Computed values

crystal & symmetry & system & measured & theory & remark & result \\
\hline
TlBa6In2Ta3O18 & I4/m, tetragonal & - & - & r2SCAN & - & ΔHf -2.88 eV/atom \\
TaMoN & P4/nmm & - & - & r2SCAN & - & G 184 GPa; E 465 GPa \\
GdAs31Te16Se32 & Cm, monoclinic & - & - & HSE06 & - & calculated band gap 1.07 eV \\
FeNi7N & P1, triclinic & (001) surface plane & - & r2SCAN & - & surface energy per unit area 1.90 J m⁻² \\
PdAsSe & P2_13, cubic & - & PdAsSe (kalungaite, Pa-3): density = 7.59 g/cm³ (calculated from X-ray cell, natural mineral) & r2SCAN & - & density 7.46 g/cm³; energy relative to the most stable decomposition products -48 meV atom⁻¹; energy of cohesion 3.55 eV/atom; DOS at the Fermi level 0.52 per eV per atom \\
FeB-type MnB & Pnma & (210) surface, slab: large & - & RPBE & - & RPBE adsorption energy of O -0.78 eV \\
Ba3Sc2HfO8 & P4/mmm, tetragonal & - & - & r2SCAN & - & average volume per atom 15.3 Å³/atom \\
Ba4AgAsSe2 & P4/mmm, tetragonal & (001) surface plane & - & r2SCAN+rVV10 & - & surface energy per unit area 0.39 J m⁻² \\
Ba2CaMoO6 & I4/m, tetragonal & - & - & r2SCAN & - & r2SCAN high-frequency relative permittivity 4.44 \\
Ti2BN & P2_1/m, monoclinic & (20-3) surface plane & - & r2SCAN & - & surface energy per unit area 2.23 J m⁻² \\
rhombohedral RbGeI3 & R3m, rhombohedral & - & - & r2SCAN+rVV10 & - & G 8 GPa; E 21 GPa \\
ScHf3N & Pmn2_1, orthorhombic & neutral point defect V_N & - & r2SCAN & - & M_tot(with vacancy) − M_tot(pristine) 0.00 μB \\
Hg5CdTe2S4 & C2, monoclinic & - & - & r2SCAN+rVV10 & - & density 7.37 g/cm³; energy relative to the most stable decomposition products 41 meV atom⁻¹; energy of cohesion 2.11 eV/atom \\
Ba4La(BO3)3Te & C222_1, orthorhombic & - & - & r2SCAN+rVV10 & - & density 5.35 g/cm³; energy relative to the most stable decomposition products 71 meV atom⁻¹; energy of cohesion 6.33 eV/atom \\
RbAgHfTe3 & Cmcm & - & - & r2SCAN+rVV10 & - & net magnetic moment μ 0.00 μB/atom \\
BaSe2 & Pa-3 & (110) surface & - & r2SCAN+rVV10 & - & surface energy per unit area 0.45 J m⁻² \\
KZnScSeS2 & Cmc2_1, orthorhombic & point defect P_S & - & the study of a defect (r2SCAN, along one configuration coordinate) & - & full width at half height of the defect luminescence band at 300 K 0.42 eV; defect Huang-Rhys factor S 20.2 \\
Dy4O5Se & P-3m1, trigonal & - & - & G0W0@r2SCAN & 4f levels left out & calculated direct–fundamental quasiparticle gap difference (G₀W₀, electron–hole interaction neglected) 0.08 eV \\
W4Ni2Rh3Ir7 & Pm, monoclinic & - & - & r2SCAN & - & G 158 GPa; E 410 GPa \\
AgIn26As26I & R3m, rhombohedral & - & - & HSEsol & - & average volume per atom 27.9 Å³/atom \\
Ba9MnSn9Ge8 & R3m, rhombohedral & - & - & r2SCAN & - & average volume per atom 32.1 Å³/atom \\
P4O6 & Cmcm, orthorhombic & - & P2O3 (monoclinic, P21/m): density = 2.135 g/cm³; P4O6 (P21/m): cohesive energy = 4393.7 kJ/mol (298 K) & r2SCAN & - & density 2.03 g/cm³; energy relative to the most stable decomposition products 182 meV atom⁻¹; energy of cohesion 4.66 eV/atom \\
KNaMgSnSe4 & C2/c & - & - & r2SCAN+rVV10 & - & density 3.79 g/cm³; energy relative to the most stable decomposition products 53 meV atom⁻¹; energy of cohesion 3.35 eV/atom \\
Ca2Lu3GaSi2O12 & I4_1/acd, tetragonal & - & - & HSE06 & - & calculated band gap 5.46 eV \\
LiBiO2(OH)2 & C2/m, monoclinic & (100) surface plane & - & r2SCAN+rVV10 & - & E_vac − E_VBM 6.76 eV \\
Zn15PtHf16O48 & P1, triclinic & - & - & HSE06 & - & calculated band gap 3.66 eV \\
NaSr5Zn6O12 & Pmn2_1, orthorhombic & - & - & r2SCAN & - & average volume per atom 13.6 Å³/atom \\
HfMo2O8 & C222, orthorhombic & - & - & HSE06 & - & average volume per atom 12.8 Å³/atom \\
ordered GaTe0.5Se0.5 & P6_3mc, hexagonal & - & - & HSE06+D3 & - & average volume per atom 26.3 Å³/atom \\
ordered In0.25Al0.75P & Pmn2_1, orthorhombic & (230) surface plane & - & r2SCAN & - & surface energy per unit area 0.86 J m⁻² \\
Ca5Pd24Ag3 & Cmm2, orthorhombic & - & - & r2SCAN & - & net magnetic moment μ 0.00 μB/atom \\
RaTi4O3N3 & I4/mmm & - & - & r2SCAN & - & density 6.41 g/cm³; energy relative to the most stable decomposition products 52 meV atom⁻¹; energy of cohesion 6.41 eV/atom; DOS at the Fermi level 0.35 per eV per atom \\